DFT results

compound & space group & system & method & remark & smallest-magnitude principal value of the ⁶⁹Ga hyperfine tensor [MHz] & ⁶⁹Ga principal hyperfine coupling constant (second largest in magnitude) [MHz] & gallium-69 hyperfine parameter along the principal axis of strongest coupling [MHz] \\
\hline
wurtzite GaN & P63mc & Mn on Ga's site next to interstitial F, charge +2, spin 1/2, about Cs symmetry, nucleus: Ga with 4 N at 1.92 to 2.01 Å, 3.04 Å from the atom with the most spin, mean of 2 alike & hybrid DFT (HSE06) & may be spin-contaminated; the isotropic part lacks core polarization & 30.0 & 31.0 & 38.6 \\